Mg3Y3CuZn2(10-10) [P-62m], 12.8 Å thick
functional: HISS
electronic DOS in a window of about ±0.2 eV centered on the Fermi energy: 0.696 states/eV per atom

NiCu5 [P-3m1], (11-20) surface, 6.3 Å film
functional: WC
electronic DOS in a window of about ±0.2 eV centered on the Fermi energy: 0.549 states/eV per atom
spin polarization near the Fermi level: -27.23 %
maximum atom-resolved spin moment: 0.499 Bohr magnetons

Cr4Al(110) [I4/m], 9.0 Å thick
functional: HSE06
electronic DOS in a window of about ±0.2 eV centered on the Fermi energy: 0.288 states/eV per atom

MgSc4Ag, (101) film, about 13 Å thick, with Y for the outermost Sc
functional: vdW-DF-C09
electronic DOS in a window of about ±0.2 eV centered on the Fermi energy: 1.607 states/eV per atom

Cu2Zn3(100) [Fdd2], 6.5 Å thick
functional: HSE06
remark: doubtful: the cells may differ in a second way, such as a distortion that only some of them made, so their differences needn't come from the stated change
electronic DOS in a window of about ±0.2 eV centered on the Fermi energy: 0.296 states/eV per atom

Mn2Fe4Co [R3m]
functional: r2SCAN+rVV10
electronic DOS in a window of about ±0.2 eV centered on the Fermi energy: 0.681 states/eV per atom
spin polarization near the Fermi level: -56.03 %
maximum atom-resolved spin moment: 3.561 Bohr magnetons

Nb4GaGe(101) [P4/mcc], 4.0 Å thick
functional: HSE06
electronic DOS in a window of about ±0.2 eV centered on the Fermi energy: 0.669 states/eV per atom

TaIr8(110) [I4/mmm], 11.6 Å thick
functional: r²SCAN
electronic DOS in a window of about ±0.2 eV centered on the Fermi energy: 1.100 states/eV per atom

BaAg2Ge2 [I4/mmm]
functional: GGA-PBEsol
electronic DOS in a window of about ±0.2 eV centered on the Fermi energy: 0.355 states/eV per atom

LaRhPdIn2(100) [P4/nmm], 9.1 Å thick
functional: BLYP
electronic DOS in a window of about ±0.2 eV centered on the Fermi energy: 0.630 states/eV per atom

Nb2Ru3In(110) [P4/mmm], 9.0 Å thick
functional: GGA-PBEsol
electronic DOS in a window of about ±0.2 eV centered on the Fermi energy: 0.550 states/eV per atom

CaMgY2, thin film exposing the (110) face, slab thickness of about 8 Å, indexed in the ordered cell, Ca atoms nearest the surface replaced with Sr
functional: r²SCAN
electronic DOS in a window of about ±0.2 eV centered on the Fermi energy: 1.434 states/eV per atom

Ta3TiC4(11-20) [R-3m], 4.7 Å thick
functional: HSE06
electronic DOS in a window of about ±0.2 eV centered on the Fermi energy: 0.340 states/eV per atom

Ba2Ca3Ag2(110) [C2/m], 8.4 Å thick
functional: WC
electronic DOS in a window of about ±0.2 eV centered on the Fermi energy: 0.987 states/eV per atom

L10 TaIr(110), 6.0 Å thick
functional: r²SCAN
electronic DOS in a window of about ±0.2 eV centered on the Fermi energy: 1.130 states/eV per atom

GdRhSi [Pnma], (110) surface, 3.7 Å film
functional: r²SCAN
electronic DOS in a window of about ±0.2 eV centered on the Fermi energy: 0.523 states/eV per atom
spin polarization near the Fermi level: 13.01 %
maximum atom-resolved spin moment: 6.956 Bohr magnetons

Ta4SnC2P, thin film exposing the (11-20) face, slab thickness of about 8 Å, indexed in the ordered cell, Sn atoms nearest the surface replaced with Si
functional: GGA-PBEsol
electronic DOS in a window of about ±0.2 eV centered on the Fermi energy: 0.614 states/eV per atom

MoSi2-type Ti2Pd(101), 8.8 Å thick
functional: GGA-PBEsol
electronic DOS in a window of about ±0.2 eV centered on the Fermi energy: 1.096 states/eV per atom

YZn2Ge2(110) [Cmcm], 7.8 Å thick
functional: SG4
electronic DOS in a window of about ±0.2 eV centered on the Fermi energy: 0.428 states/eV per atom

NbPt2 [I4/mmm]
functional: HSE06
electronic DOS in a window of about ±0.2 eV centered on the Fermi energy: 0.354 states/eV per atom
⟨v_F⟩: 5.904 10⁵ m/s

Ru2PtGa3, (010) film, about 13 Å thick ({110} on the underlying cubic axes), with Ir for the outermost Ru
functional: rMS-RPBEl
electronic DOS in a window of about ±0.2 eV centered on the Fermi energy: 0.254 states/eV per atom

Ti4Pd [I4/mmm]
functional: GGA-PBEsol
electronic DOS in a window of about ±0.2 eV centered on the Fermi energy: 1.363 states/eV per atom

BaPdAgZn(11-20) [R3m], 11.2 Å thick
functional: optB86b-vdW
electronic DOS in a window of about ±0.2 eV centered on the Fermi energy: 0.478 states/eV per atom

MgLa2Co2 [C2/m]
functional: TM
electronic DOS in a window of about ±0.2 eV centered on the Fermi energy: 0.710 states/eV per atom